{"formula": "Cu15Zn4Si", "sg": "P4/mmm", "xc": "r²SCAN", "ΔEf [eV per atom]": -0.1}
{"formula": "intermetallic LaRhPdIn", "sg": "P-3m1, #164", "xc": "r²SCAN", "ΔEf [eV per atom]": -0.8}